First-principles data

Compound	Space group	System	Method	Remark	Result
Ti3ZrO8	#25	-	DFT (PBEsol)	-	V/N 10.8 Å³ per atom
GeBiSbS4	-	2D form	r2SCAN meta-GGA	doubtful	E_vac − E_VBM 6.27 eV
ZnOsAs2	#160	-	DFT (PBEsol)	-	D(E) averaged from about 0.2 eV below to about 0.2 eV above EF 0.782 states/eV per atom; mean Fermi velocity ⟨vF⟩ 3.498 10⁵ m/s
rock-salt CrN	-	-3% uniaxial strain along [111]	AM05	not the ground state	calculated energy band gap 0.00 eV